r2SCAN-D4/SMD//B3LYP-D4 with 12 explicit outer waters predicts that the loss of H⁺ from [Mg(C6H5O7)(H2O)3]⁻ to give [Mg(C6H5O7)(OH)(H2O)2]²⁻ in aqueous solution (ligand, in any protonation state: citrate) (remark: the same calculation in ωB97M-V/SMD missed its lab check; the method's mean absolute error on like measurements is 2.6 log units) has an acidity constant pK_a at 25 °C of 11.9. ωB97X-D3(BJ) predicts that the pre-reactive complex for the protonolysis reaction Zr(NH2)2F2 + NH3 → Zr(NH2)3F + HF in the gas phase (singlet spin state) has a ΔS with respect to the free reactants at 298 K and 1 bar of -139.6 J/(mol K) and a q_Hirshfeld (first reactant fragment) of -0.25 e. LAK on r2SCAN geometries predicts that a Zn atom (bonded to 4 O; 2.48 Å from the defect) at interstitial H (charge +1; as a hydroxyl; nearest metals Ga at 2.4 Å, Zn at 2.4 Å, Zn at 2.5 Å, Ga at 2.6 Å and Zn at 2.7 Å) in amorphous Ga-Zn-O with Ga:Zn = 1:5 (remark: such values missed their lab check; a learned potential made the glass) has a C_Q (e²qQ/h) of ⁶⁷Zn of -20.2 MHz. r2SCAN on HSE06 geometries predicts that a defect pair of a Si-on-Y substitution and a Si-on-Y substitution (Si_Y–Si_Y) in cubic Y2O3 (charge +1, spin 1/2, on the Y site with 6 O at a mean 2.28 Å and the Y site with 6 O at a mean 2.28 Å, about C1 symmetry, nucleus: O with 4 Y at 2.22 to 2.39 Å, 2.39 Å from the atom with the most spin) (remark: this charge is never the stable one) has an oxygen-17 quadrupole coupling constant (QCC) of -1.14 MHz and a Voronoi atomic spin population ρ of 0.059 electrons. rev-vdW-DF2 predicts that Al(CH3)3 on Al-terminated Al3Ti(110) with a preadsorbed CH3 density of 8.6 × 10¹⁴ cm⁻² (surface cell area 1.4 nm²) (remark: this method missed its lab check on clean surfaces; the surface itself rearranges; the layer rearranges into a lower form than its reference; an adsorbed state may be short-lived; it may split as it lands; the layer has a lower arrangement that the search missed; the layer is metastable; it binds differently on the clean surface) has a change in adsorbate binding energy from the clean surface (positive = weakened, negative = strengthened) of 0.48 eV. binary-encounter-Bethe (BEB) theory on G0W0 levels//ωB97X-D3(BJ) gives gaseous Hf(MeCp)(NMe2)2 (name: bis(dimethylamido)(methylcyclopentadienyl)hafnium) (remark: not checked against measurements) an electron-impact total ionization cross section (TICS) at 50 eV of 37.5 Å², an electron-impact total ionization cross section (TICS) at 70 eV of 39.0 Å², an electron-impact total ionization cross section (TICS) at 100 eV of 37.5 Å², an electron-impact total ionization cross section (TICS) at 200 eV of 29.3 Å², an electron-impact total ionization cross section (TICS) at 500 eV of 17.0 Å² and an electron-impact total ionization cross section (TICS) at 1000 eV of 10.2 Å². r2SCAN+rVV10 gives an m-Hf0.5Zr0.5O2 (-111) slab in vacuum (P21/c, 6 cation layers) (Hf and Zr in alternate planes, bare, doped with 1 N for O and 1 F for O per 44 Å² cell, dopants in the second cation layer) (remark: not checked against measurements) a mean bond-vector displacement upon doping in cation plane 1 from the face nearest the dopants of 0.13 angstrom, a mean bond-vector displacement upon doping in cation plane 2 from the face nearest the dopants of 0.13 angstrom, a mean bond-vector displacement upon doping in cation plane 3 from the face nearest the dopants of 0.03 angstrom, a mean bond-vector displacement upon doping in cation plane 4 from the face nearest the dopants of 0.01 angstrom, a mean bond-vector displacement upon doping in cation plane 5 from the face nearest the dopants of 0.00 angstrom and a mean bond-vector displacement upon doping in cation plane 6 from the face nearest the dopants of 0.00 angstrom. rev-vdW-DF2 gives the band of the in-plane vibration of H bonded to three Mo (mixed with the up-and-down vibration of H bonded to three Mo; 2 modes per cell) at the reacting site before the step SiH3* → SiH2* + H* (earlier: SiH4 dissociates at its bond to H) on bare Mo(110) surface (cell area 1.1 nm²) (remark: such values missed their lab check in r2SCAN+rVV10) an intensity-weighted band centre (harmonic) of 743 1/cm. (RPA+rSE)@PBEsol//r2SCAN+rVV10 predicts that the reaction HCl(g) → HCl(surface, split or whole) on Ge(110), with one H on each top Ge atom, after adsorbing 4.4 HCl per nm² (1.36 nm² cell) (remark: r2SCAN+rVV10 missed its lab check on metals; a rebuilt layer, which a real surface needn't reach) has a cumulative average reaction energy up to this coverage, starting from zero of -0.32 eV. HSE predicts that a defect pair of a N-on-O substitution and an interstitial H atom (N_O–H_i) in hexagonal GeO2 (charge +1, spin 1/2, about C1 symmetry, nucleus: H with 1 N at 1.04 Å, part of the defect, 1.04 Å from the atom with the most spin) has a ¹H HFC Axx (principal value of smallest magnitude) of -0.75 MHz, a ¹H principal hyperfine coupling constant (intermediate in magnitude) of -68.8 MHz and a largest-magnitude eigenvalue of A(¹H) of -109 MHz. r2SCAN+rVV10 gives P/N co-substituted rutile TiO2 (1 Ti-site P and 1 O-site N per 16 f.u.) (energetically most favorable arrangement found, stress-free monoclinic cell (Cm), referred to ideal rutile axes with a ≤ b) (remark: not checked against measurements; the rutile cell is partly reconstructed; the rutile cell can't hold a distortion that may lower it; undoped rutile TiO2 comes out much too soft; includes local shifts around the defects) an average polar displacement of Ti along a of 0.008 angstrom, a b component of the average Ti polar displacement of 0.040 angstrom and an average polar displacement of Ti along c of 0.000 angstrom. optB88-vdW//rev-vdW-DF2 predicts that dmap release from adsorbed Al(dmap)Cl2, Al(dmap)Cl2* → AlCl2* + dmap*, on Al-terminated NiAl(100) (dmap: 1-dimethylamino-2-propoxide) (remark: the same calculation in rev-vdW-DF2 missed its lab check; only an estimate, as no saddle converged; further bonds break past the saddle) has a transition-state energy relative to the adsorbed reactant of 1.43 eV and an apparent activation energy relative to the gas-phase reactant of -1.26 eV. r2SCAN with semicore states predicts that the 12 In atoms in amorphous In-Zn-O with In:Zn = 1:5 (melt-quench model no. 4, without defects) (remark: such values missed their lab check, which had only other elements; a learned potential made the glass) has an all-site mean magnitude of C_Q (e²qQ/h) for ¹¹⁵In of 187 MHz and a mean indium-115 quadrupolar coupling magnitude C_Q for the 10 atoms with 5 oxygen nearest neighbours of 202 MHz. rev-vdW-DF2 gives substitutional I on one Sc site 2.6 Å below the Sc-terminated ScSi(010) surface (c shortest, b longest axis (c < a < b)) (remark: this method missed its lab check on pure metals) an E_sub (I from HI(g) − ½H2(g), Sc to Sc(s)) of 3.75 eV. r²SCAN gives a N-on-S substitution (N_S) in zincblende ZnS [F-43m, No. 216] (net magnetization 0 μB (q = +1), 1 μB (q = 0)) (remark: it has rearranged away from the named sites; one vibration describes it poorly; one charge would lose its carrier to a band; such values missed their lab check) a 1D effective phonon energy ħΩ, charge +1, +1/0 CCD of 40 meV, a mean number of phonons emitted (Huang–Rhys factor) on relaxing in charge state 0 from the charge +1 geometry of 120 and a 1D effective phonon energy ħΩ, charge 0, +1/0 CCD of 28 meV. DD-PBE0 on HSE06 geometries gives a defect pair of a La-on-Hf substitution and an interstitial Li atom (La_Hf–Li_i) in m-HfO2 (charge +1, spin 1/2, about C1 symmetry, nucleus: La with 7 O at 2.23 to 2.47 Å, part of the defect, 4.44 Å from the atom with the most spin) a Voronoi atomic spin population ρ of 0.012 electrons. r2SCAN+rVV10 gives a shorted parallel-plate capacitor made of (0001)-oriented WZ ZnO and (111)-oriented, nitrogen-terminated ZrN electrodes (monodomain ferroelectric 8 cation layers thick, rocksalt-structured ZrN strained to be commensurate with it, sharp interfaces) (remark: not checked against measurements; carriers spilled into the film in r2SCAN+rVV10, so barriers and fields reflect a pinned band edge, not the interface) a zero-field OOP polarization of the mid-film geometry (layered-hexagonal ref.) of 80.9 μC/cm2 and an electric displacement field at the center of the film of 77.3 μC/cm2. r2SCAN+rVV10 predicts that a C atom (in C4H13AlNO; bonded to 3 H and N; one of 2 alike) of the adsorbed product of the step O-AlH2(NEtMe2)* + H2O → O-AlH(OH)(NEtMe2)* + H2 (earlier: AlH3(NEtMe2) binds at O-H and loses H as H2) on hydroxylated α-Al2O3(0001) surface with 15.3 bridging OH groups per nm² (surface concentration Γ = 0.73 nm⁻²) (remark: the product may have lower forms) has a smallest bonded C–H distance of 1.09 angstrom, a length of the longest carbon–hydrogen bond of 1.10 angstrom, a r(C-N) of 1.48 angstrom and a height z (z = 0 at the top heavy atom of the adsorbate-free surface) of 2.8 angstrom. ωB97X-D3(BJ) predicts that the gas-phase conversion of InF3 to In(CH3S)F2 via protonolysis by CH3SH with release of HF has a ΔS_rxn at 298 K and 1 bar of -9.5 J/(mol K) and a zero-point vibrational energy contribution to the heat of reaction of 1.1 kJ/mol. HISS predicts that a defect pair of substitutional Ge and substitutional Mg (Ge_C–Mg_C) in C [Fd-3m, No. 227] (net magnetization 0 μB (q = 0), 1 μB (q = -1)) (remark: it has rearranged away from the named sites; such values missed their lab check) has an emission FWHM at 0 K for hole capture in charge state -1 of 0.54 eV. ωB97M-V//ωB97X-D3(BJ) gives the product complex of the gas-phase ligand exchange TiHCpCl2 + SiH4 → TiH2CpCl + SiH3Cl (singlet spin state) (remark: not checked against measurements) a H − H(separated reactants) at 298 K of 52.2 kJ/mol. HSE06 ΔSCF on r2SCAN+rVV10 geometries predicts that a surface O atom (bonded to Zn and Ga, and to Ti of the adsorbate; 0.5 Å below the adsorbate-free surface's top heavy atom) beside the adsorbed product of the step O-Ti(NMe2)3* + H2O → O-Ti(NMe2)2(OH)* + HNMe2 (earlier: Ti(NMe2)4 binds at O-H and loses NMe2 as HNMe2) on InGaZnO4 (amorphous, 6.9 surface OH per nm²) (surface concentration Γ = 0.86 nm⁻²) (remark: its lab check passed, but had no case like this; one small patch, and a learned potential made the glass; the surface is metastable, as it has a lower form; the product may have lower forms) has a BE(O 1s) relative to E_vac of the surface prior to adsorption (single-line experimental calibration) of 534.61 eV and a XPS chemical shift of O 1s from the substrate component of 0.07 eV. r²SCAN gives a defect pair of an Al-on-Si substitution and an O vacancy (Al_Si–V_O) in zircon-type ZrSiO4 (charge state +1) a Bader charge of one O atom 1.7 Å from the defect center of -1.47 e, an average net Bader charge of 2 oxygen atoms at a distance of 1.9 Å from the defect centre of -1.42 e, a Bader charge of one Zr atom 2.8 Å from the defect center of 2.74 e, an average net Bader charge of 2 oxygen atoms at a distance of 3.0 Å from the defect centre of -1.48 e, a Bader charge of one O atom 3.2 Å from the defect center of -1.59 e and a Bader charge of one Zr atom 3.3 Å from the defect center of 2.73 e. HSE06-D3(BJ)//r2SCAN+rVV10 gives the reaction Sn-O-H* + TiCl4 → Sn-O-TiCl3* + HCl (next cycle's ligand exchange; following O-H* + SnCl4 → O-SnCl3* + HCl and then O-SnCl3* + H2O → O-SnCl2(OH)* + HCl and then O-SnCl2(OH)* + H2O → O-SnCl(OH)2* + HCl and then O-SnCl(OH)2* + H2O → O-Sn(OH)3* + HCl; the grafted Sn is bonded to one O and one OH of the surface) on α-cristobalite SiO2(101) with 4.9 single silanols per nm² (1.63 nm² cell) (remark: r2SCAN+rVV10 missed its lab check on barriers; a lower path may exist; the starting surface has a lower form) a ΔE‡ relative to the adsorbed reactants of 0.56 eV, an E(TS) − E(separated reactants) of -0.55 eV, a reverse activation energy relative to the adsorbed products of 0.22 eV and an effective activation barrier E_eff (maximum height of any state above any preceding state, desorption included) of 0.77 eV.